Calculated properties

With vdW-DF2, we obtain for benzene adsorbed on bare cubic TaN(100), distorted (coverage 0.65 per nm², intact) (remark: the thin slab distorts; the surface is metastable, as it has a lower form) a shortest bond from adsorbate C to surface Ta of 2.37 angstrom.